With HSE06 hybrid DFT, we obtain for a Re interstitial in Si (elemental silicon) (charge 0, spin 1/2, about D2 symmetry, nucleus: Si with 4 Si at 2.36 Å, 6.08 Å from the atom with the most spin, mean of 8 alike) (remark: sensitive to the k-mesh; the isotropic part lacks core polarization) a smallest-magnitude principal value of the ²⁹Si hyperfine tensor of -6.64 MHz, a ²⁹Si hyperfine parameter A2 (principal values ordered by magnitude) of -6.78 MHz and a largest-magnitude principal value of the ²⁹Si hyperfine tensor of -8.11 MHz. With HSE06 hybrid DFT, we obtain for a C atom occupying a N lattice site complexed with a N monovacancy in beta-trisilicon tetranitride (charge +1, spin 1/2, on the N site with 3 Si at a mean 1.74 Å and the N site with 3 Si at a mean 1.74 Å, about C1 symmetry, nucleus: Si with 3 N at 1.73 to 1.75 Å and 1 C at 1.82 Å, 1.82 Å from the atom with the most spin) (remark: this charge is never the stable one; the isotropic part lacks core polarization) a smallest-magnitude principal value of the ²⁹Si hyperfine tensor of 33.2 MHz, a ²⁹Si hyperfine parameter A2 (principal values ordered by magnitude) of 35.6 MHz and a largest-magnitude principal value of the ²⁹Si hyperfine tensor of 37.2 MHz. Calculations on a Cl atom occupying a C lattice site complexed with a Si monovacancy in 4H-carborundum (4H polytype, charge 0, spin 1/2, on the hexagonal site of C and the quasi-cubic site of Si, about C1 symmetry, nucleus: Si with 4 C at 1.83 to 1.90 Å, 1.83 Å from the atom with the most spin) with HSE06 hybrid DFT (remark: the isotropic part lacks core polarization) yield a smallest-magnitude principal value of the ²⁹Si hyperfine tensor of 31.9 MHz, a ²⁹Si hyperfine parameter A2 (principal values ordered by magnitude) of 33.3 MHz and a largest-magnitude principal value of the ²⁹Si hyperfine tensor of 35.5 MHz. With HSE06 hybrid DFT, we obtain for a vacancy of O next to a vacancy of Si in alpha-quartz SiO2 in P3221 (charge +1, spin 1/2, about C1 symmetry, nucleus: Si with 4 O at 1.58 to 1.89 Å, 2.84 Å from the atom with the most spin) (remark: this charge is never the stable one; the isotropic part lacks core polarization) a smallest-magnitude principal value of the ²⁹Si hyperfine tensor of 8.52 MHz, a ²⁹Si hyperfine parameter A2 (principal values ordered by magnitude) of 12.1 MHz and a largest-magnitude principal value of the ²⁹Si hyperfine tensor of 12.5 MHz.